Calculated properties

r2SCAN+rVV10 predicts that a single Ga adatom on uncoated InP(110) has a shortest interatomic distance to P at the equilibrium adsorption site (lowest in energy) of 2.57 angstrom, an adsorption height at the most stable site, measured from the clean surface's topmost atom of 0.71 angstrom, a Bader partial charge at the energetically preferred site of 0.28 e and an adatom local spin magnetic moment, magnitude, by Hirshfeld analysis at the energetically most favourable site of 0.29 Bohr magnetons.